First-principles data

r2SCAN+D4 predicts that TiSe3 (space group P21/m) has an exfoliation energy per unit area without the van der Waals term of 5.7 meV/Å^2.
r2SCAN+rVV10 predicts that 2H-tantalum disulfide has an exfoliation energy per unit area without the van der Waals term of 4.3 meV/Å^2.
r2SCAN+D4 gives PtTe (space group R-3m) an exfoliation energy per unit area without the van der Waals term of 18.7 meV/Å^2.
r2SCAN+rVV10 predicts that platinum ditelluride (PtTe<sub>2</sub>) (space group P-3m1) has an exfoliation energy per unit area without the van der Waals term of 5.8 meV/Å^2.